Calculated properties

Q: What does DFT (LDA) give for ZnSiSb2 [I-42d]?
A: The CBM effective mass is 0.03 mₑ.

Task: estimate the DFT (r2SCAN) result for Cs4Pb2Cl4I3Br [Amm2].
Answer: CBM effective mass 0.34 mₑ